DD-PBE0 on HSE06 geometries run on zinc-blende GaP (F-43m), W on Ga's site, charge +1, spin 1, about Td symmetry, nucleus: P with 4 Ga at 2.35 to 2.37 Å, 4.54 Å from the atom with the most spin, mean of 12 alike (remark: the isotropic part lacks core polarization) finished: isotropic ³¹P hyperfine coupling constant = 1.77 MHz, b(³¹P) (A∥ = a + 2b) = -0.53 MHz